Calculated properties

Al3GaAs4 (Pm), shear strain of +1.5% between the [001] and [100] directions by HSE06@PBE => theoretical lowest direct band-gap energy E_dir 1.736 eV [experimental value: unstrained Ga0.25Al0.75As (alloy, F-43m): smallest direct gap = 2.42 eV (300 K, Schottky barrier photoresponse)]
Sc2InGaO6 (P1), P1 order with 50% unlike pairs by r2SCAN meta-GGA (remark: doubtful: it includes the strain energy of another functional's geometry) => energy relative to the Cm ordering with 29% unlike pairs -4.562 meV/atom
NaAuClBr (R3m) by DFT (PBE) (remark: doubtful) => hole effective mass m_h* harmonically averaged over directions 0.378 m₀
Fe2CoNi (P4/mmm) by DFT (PBE) => density of states within about 0.2 eV of the Fermi energy 1.221 states/eV per atom, mean Fermi velocity ⟨v_F⟩ 2.394 10⁵ m/s, DOS spin polarization near E_F -75.48 %, largest on-site spin moment 2.743 Bohr magnetons
Ga2BAs3 (Imm2), biaxially strained by -2% in the (010) plane by DFT-LDA => mean atomic volume 18.3 Å^3/atom
rock-salt hafnium(IV) carbide (Fm-3m), under uniaxial strain of -1% in the [001] direction by TPSS => density of states within about 0.2 eV of the Fermi energy 0.141 states/eV per atom, strain energy 2.129 meV/atom, uniaxial stress (+ tensile, − compressive) -5.275 GPa
NbCu4Li3O8 (C2/m) by DFT (PBEsol) => density of states within about 0.4 eV of the Fermi energy 0.249 states/eV per atom, DOS spin polarization near E_F 1.18 %, largest on-site spin moment 0.531 Bohr magnetons
CoFe3Li4O8 (R-3m), under uniaxial strain of +0.5% in the [0001] direction by DFT (PBE) => density of states within about 0.4 eV of the Fermi energy 0.545 states/eV per atom, DOS spin polarization near E_F 1.35 %, largest on-site spin moment 3.704 Bohr magnetons
PbZrO3 (P4mm) by MS2 => electron band mass 0.32 m₀
NbTaC2 (P-6m2), biaxially strained by +1.6% in the (0001) plane by r2SCAN meta-GGA (remark: without LO-TO splitting) => highest phonon wavenumber at q = 0 (without LO–TO splitting) 690 cm-1
InAgPdFe (F-43m) by DFT (PBE) => mean atomic volume 16.7 Å^3/atom
AlB3N4 (P-43m) by DFT-LDA => mean atomic volume 6.8 Å^3/atom
4H-germanium carbide (P6_3mc) by HSE06 hybrid DFT => theoretical energy gap 3.13 eV
Ge3SiC2 (P3m1), P = 8 GPa by revTPSS => density of states within about 0.2 eV of the Fermi energy 0.231 states/eV per atom
Ga6NP5 (C222) by GFN1-xTB (tight binding) => arithmetic mean of the Voigt and Reuss shear moduli 39.21 GPa, Hill Young's modulus E_H 99.31 GPa, ν_VRH 0.266, empirical-model Hv 5.920 GPa, longitudinal wave velocity of the polycrystalline aggregate 5.619 km/s, aggregate shear-wave velocity V_S 3.171 km/s
magnesium titanium trioxide (P4mm) by rev-vdW-DF2 (remark: doubtful) => electron band mass 1.01 m₀